Calculated properties

A 2D sheet of ZnMgO2 was studied in GGA-PBE, where its VBM depth below vacuum equals 4.78 eV.
Within SCAN, a 2D sheet of SnGeS4 is found to have a VBM depth below vacuum of 6.77 eV.
Within GGA-PBEsol, a sheet of Sn2Ge2Se5S3 (-2.4% biaxial strain in its plane) (remark: doubtful) is found to have a VBM depth below vacuum of 5.73 eV.
A 2D sheet of P was studied in GGA-PBEsol, where its VBM depth below vacuum equals 4.93 eV.
A 2D sheet of NbSeI2 was studied in LDA, where its VBM depth below vacuum equals 5.38 eV.
A 2D sheet of PbBi2Se4 (in-plane uniaxial ε = +3%, ⊥ shortest lattice translation) was studied in GGA-PBE, where its VBM depth below vacuum equals 5.94 eV.
A 2D sheet of SnPt3S2Se6 (uniaxial Δa/a0 = +1.6%, with a the shortest lattice vector) was studied in RPBE, where its VBM depth below vacuum equals 5.46 eV.
A 2D sheet of WMoTe4 was studied in LAK, where its VBM depth below vacuum equals 4.74 eV.
A 2D sheet of Mo2S3Se (strained -0.5% along both in-plane axes) was studied in MS2 (remark: doubtful), where its VBM depth below vacuum equals 5.66 eV.
A 2D sheet of SnAsSe3 (in-plane uniaxial ε = +1.2%, ⊥ shortest lattice translation) was studied in GGA-PBEsol, where its VBM depth below vacuum equals 5.15 eV.
A 2D sheet of GaSbSTe2 was studied in GGA-PBEsol (remark: doubtful), where its VBM depth below vacuum equals 5.69 eV.
Within r²SCAN, a 2D sheet of MoSeTe (remark: doubtful) is found to have a VBM depth below vacuum of 4.15 eV.
A 2D sheet of SnBi2Te4 was studied in GGA-PBE, where its VBM depth below vacuum equals 5.16 eV.
Within HSE06@PBE, a sheet of Hf3S4Se2 (+0.75% biaxial strain in its plane) is found to have a VBM depth below vacuum of 6.52 eV.
Within PW91, a 2D sheet of SnSiSSe3 (at the lattice parameters of SnGeSSe3) (remark: doubtful) is found to have a VBM depth below vacuum of 6.11 eV.
Within SCAN, a sheet of BiSbSe2Te (+2% biaxial strain in its plane) is found to have a VBM depth below vacuum of 5.96 eV.
Within r²SCAN+D3(BJ)-ATM, a sheet of GaSe (+1.5% uniaxial strain in its plane, at right angles to a shortest lattice vector) is found to have a VBM depth below vacuum of 6.02 eV.
Within SCAN, a 2D sheet of Hf2TiS3Se3 is found to have a VBM depth below vacuum of 5.95 eV.
Within GGA-PBEsol, a sheet of WTe2 is found to have a VBM depth below vacuum of 4.76 eV.
A sheet of In3Se2S (+1.5% biaxial strain in its plane) was studied in rSCAN (remark: doubtful), where its VBM depth below vacuum equals 6.34 eV.
A sheet of GeSb2Se2Te2 was studied in GGA-PBEsol (remark: doubtful), where its VBM depth below vacuum equals 4.38 eV.
A sheet of InGaSe2 (+0.8% uniaxial strain along a shortest lattice vector) was studied in LDA (remark: doubtful), where its VBM depth below vacuum equals 5.96 eV.
Within PBE+D4, a 2D sheet of Sb2Te2Se is found to have a VBM depth below vacuum of 5.02 eV.
A 2D sheet of WS2 was studied in LDA, where its VBM depth below vacuum equals 5.92 eV.